First-principles data

bare Cu(111), aniline adsorbed, 0.88 nm² cell
functional: RPBE//r2SCAN+rVV10
remark: not checked against measurements
molecular adsorption energy (negative if bound): 0.51 eV

amorphous Al2O3 surface with an OH density of 7.2 nm⁻², H2O adsorbed on a full inhibitor layer of butylphosphonic acid (bound by BuPO3H2 + OH* → PC4H10O3* + H2O; 5.4 per nm²), in-plane cell area 1.11 nm²
functional: ωB97M-V//r2SCAN+rVV10
remark: r2SCAN+rVV10 missed its lab check on layers' densities and losses; one patch of a glass that a learned potential made; the reference surface relaxed to a lower form; the slab has a lower form
molecular adsorption energy (negative if bound): -0.51 eV

α-cristobalite SiO2(101) (Si-H coverage 4.9 nm⁻²), MoCl5 adsorbed, in-plane cell area 1.63 nm²
functional: HSE06-D3(BJ)//r2SCAN+rVV10
remark: not checked against measurements
molecular adsorption energy (negative if bound): -0.64 eV

a-Si3N4 surface bearing 4.3 NH2 groups and 4.3 NH groups per nm², MoCl5 adsorbed on a full inhibitor layer of hexafluoroacetylacetone (enol) (bound by Hhfac + NH2* → C5HO2F6* + NH3; 1.7 per nm²), in-plane cell area 1.16 nm²
functional: HSE06-D3(BJ)//r2SCAN+rVV10
remark: not checked against measurements; its electronic state is in doubt; one patch of a glass that a learned potential made; the slab has a lower form
molecular adsorption energy (negative if bound): -0.51 eV